formula  symmetry  system  method  V/N [Å³/atom]
tetragonal barium indium niobate (Ba2InNbO6)  P4/mmm  +2% isotropic strain within the (001) plane  PBEsol  14.6